Calculated properties

Formula	Space group	Theory	Result
CrO₆SbTi	P4₂nm, #102	r²SCAN+U	second-order elastic constant C11 286 GPa; second-order elastic constant C12 191 GPa; second-order elastic constant C13 155 GPa; second-order elastic constant C33 467 GPa; second-order elastic constant C44 120 GPa; second-order elastic constant C66 228 GPa
Mg₃Pt₇	C2/m, #12	r2SCAN	worst-axis resistivity scaling figure of merit ρ_0 × λ 21.4 ×10⁻¹⁶ Ω m²
BaGe	Cmcm, #63	r2SCAN	second-order elastic constant C11 69.7 GPa; second-order elastic constant C12 25.3 GPa; second-order elastic constant C13 17.9 GPa; second-order elastic constant C22 51.0 GPa; second-order elastic constant C23 14.2 GPa; second-order elastic constant C33 60.4 GPa
Fe₃MgO₁₂P₃	P1, #1	r²SCAN+U shifted to the HSE06 gap	calculated absorption onset energy minus bandgap 1.41 eV; direct optical absorption onset E_onset at 10 μm⁻¹ 3.86 eV; direct optical absorption coefficient α at λ = 589 nm 0.089 per μm; ideal solar cell efficiency for a 0.5 μm thick absorber with direct absorption only 3.3 %